| formula | symmetry | system | theory | remark | result |
|---|---|---|---|---|---|
| SiO2 on the polar faces of Al0.25Ga0.75N | - | Al atom (bonded to 4 N at 1.80 to 1.91 Å; 1.8 Å from the defect's centre; 1.4 Å into the Al0.25Ga0.75N from the interface at the N face (000-1) of Al0.25Ga0.75N) at an N dangling bond (backed by two Al and one Ga) (charge -1; 1.1 Å into the Al0.25Ga0.75N from the interface at the N face (000-1) of Al0.25Ga0.75N) in a stack | r²SCAN ΔSCF on HSE06 geometries | atoms' shifts narrowly missed their lab check; one small model of the interface; the frozen core made Al's shifts 12% off in test molecules | ΔEB(Al 2p) relative to the same atom in the defect-free system -1.06 eV |
| amorphous Al2O3/amorphous SiO2 heterostructure | - | Al atom (bonded to 5 O at 1.77 to 2.09 Å; 4.6 Å from the defect's centre; 1.8 Å into the amorphous Al2O3 from the interface) at interstitial H (charge +1; 0.1 Å into the amorphous Al2O3 from the interface) in a stack | HSE06 ΔSCF | atoms' shifts narrowly missed their lab check; one small model of the interface; includes a wider rearrangement of the stack; the frozen core made Al's shifts 12% off in test molecules | Al 2p core-level shift with respect to the mean binding energy in the interior of a-Al2O3 without the defect 1.22 eV |
| HfSiO4 | I41/amd | Al on Si's site next to Si on Hf's site, charge -1, atom: Al with 4 O at 1.74 to 1.78 Å, part of the defect | r²SCAN ΔSCF | such values missed their lab check, which had only other elements | Al 2p core-level binding energy shift relative to substitutional Al on the Si site in charge state -1 0.69 eV; initial-state Al 2p binding-energy shift with respect to the Al_Si defect with charge -1 0.64 eV; final-state component of the Al 2p CLS (vs. Al_Si with q = -1) 0.05 eV |
| pseudomorphic Al0.25Ga0.75N on GaN(0001) | - | Al atom (bonded to 3 N at 1.86 Å; 2.1 Å from the defect's centre; 4.0 Å into the Al0.25Ga0.75N from the interface at the Ga face (0001) of GaN) at an N vacancy (charge +1; 6.1 Å into the Al0.25Ga0.75N from the interface at the Ga face (0001) of GaN) in a stack | PBEsol ΔSCF on HSE06 geometries | atoms' shifts narrowly missed their lab check; one small model of the interface; the alloy is an ordered stand-in; the frozen core made Al's shifts 12% off in test molecules | Al 2p binding energy shift referenced to the average in the interior of defect-free Al0.25Ga0.75N 0.81 eV; Al 2p binding energy shift due to initial-state effects, relative to the line averaged over the Al0.25Ga0.75N interior before the defect is introduced 1.13 eV; Al 2p final-state shift vs. the average peak position in the interior of the pristine Al0.25Ga0.75N -0.32 eV |